Calculated properties

Compound	Symmetry	Case	Functional	Remark	Electron effective mass [m_e]	experiment
C4H9PO4S	Pc, no. 7	-	DFT-LDA	-	2.99	-
titania(B)	C2/m, no. 12	-0.5% strain applied along the [100] axis	r²SCAN	-	2.10	unstrained TiO2 (anatase, I41/amd): electron mass 1 m_e (approximate)
C14H12N2O4	P-1, no. 2	(001) in-plane biaxial strain of -1.6%	rVV10	doubtful: the cell isn't fully relaxed	6.42	-
Li2LaSbTe3S	Pm, no. 6	-	r²SCAN	doubtful	0.44	-
Ga2InB3N6	P-62m	-	rev-vdW-DF2	doubtful: it relaxed to a cell whose proportions differ from the given one's by over 8%	0.60	-
Al4B3P3As4	R3m, no. 160	uniaxially strained by +1.5% along [0001], zero transverse strain	r²SCAN	-	0.32	-
CdTiN2	P3m1, no. 156	-	GGA-PBEsol	-	0.28	-
ZrTeFI	R3m, no. 160	-	HLE17	-	2.10	-
HfGeO4	Cm	-	optPBE-vdW	-	0.51	-
Cu2CdGeSe3Te	Cm, no. 8	-	TASK	-	0.08	-
orthorhombic tridymite (silicon dioxide)	C2221, no. 20	-	r²SCAN	-	0.55	SiO2 (amorphous): electron mass 0.5 m_e (film, tunnelling effective mass, thermally grown thin oxide, Fowler-Nordheim tunnelling)
kyanite (Al2SiO5)	-	(100) in-plane biaxial strain of -3.6%	r²SCAN	-	0.43	-
SrH2F4	Fddd, no. 70	using the CaH2F4 cell parameters	GLLB-SC	-	0.61	-
Ba3ZrTi2O9	Pmm2, no. 25	(010) in-plane biaxial strain of +3%	GGA-PBEsol	-	0.79	-
Pb3ZrTi2O9	Pm, no. 6	uniaxially strained by +2.4% along [001], zero transverse strain	mBJ	doubtful	1.91	-
CsKPb2As2	P3m1, no. 156	-	MVS	-	0.22	-
PbCdF4	C2/m	on the lattice of PbCuF4	GGA-PBEsol	-	0.53	-
ScAl6GaAs8	P3m1, no. 156	-	WC	doubtful	2.47	-
Cu2HgSiSeS2Te	Cm	+3% uniaxial strain along [001]	HSE	-	0.16	-
SbGaO2S	P4mm, no. 99	-	r²SCAN	-	0.33	-
CdHgZn6Te8	Cm	+1.5% uniaxial strain along [010]	r²SCAN	-	0.10	-
Zn3Se2S	Pm, no. 6	-	r²SCAN	-	0.15	-
V2MoO8	C2, no. 5	-	GGA-PBEsol	-	0.80	-
K6Fe2O5	Cm	-0.8% uniaxial strain along [001]	GGA-PBEsol	doubtful	2.50	-
NaCdI3	R-3, no. 148	-	HSE	-	0.28	-
LuAlH6	R-3m, no. 166	at p = 4 GPa	HSE	-	0.28	-
Mg2Cd5Te7	R3m, no. 160	(0001) in-plane biaxial strain of +2.25%	GGA-PBEsol	-	0.08	-
CsRbNiH4	I-4m2, no. 119	using the CsRbPdH4 cell parameters	mBJ	-	0.94	-
C10H14O4Pt	P-1, no. 2	+1% biaxial strain in (001), no Poisson relaxation	HSE	-	2.71	-
AgCdPS4	I-4, no. 82	-	TPSS	-	0.28	-
Au2TiF6	P-31m, no. 162	-	PBEsol+U	-	0.76	-
Hg2Pb3S4Se	I-4m2, no. 119	-	DFT-LDA	-	1.02	-